Computed values

interstitial H in a-InGaZnO4 cooled at a rate of 270 K ps⁻¹, q = -1, d(H–Zn) = 1.64 Å, d(H–In) = 2.06 Å, d_min(H···O) = 2.58 Å by r2SCAN (remark: a learned potential made the glass; this method's wavenumbers just missed their lab check) => wavenumber of the stiffest harmonic H mode 1523 cm⁻¹, q_Bader(H) -0.48 e
H_i in a-In-Zn-O (In:Zn = 1:5), q = -1, d(H–Zn) = 1.71 Å, d(H–In) = 1.90 Å, d_min(H···O) = 2.39 Å by r2SCAN (remark: a learned potential made the glass; this method's wavenumbers just missed their lab check) => wavenumber of the stiffest harmonic H mode 1435 cm⁻¹, q_Bader(H) -0.43 e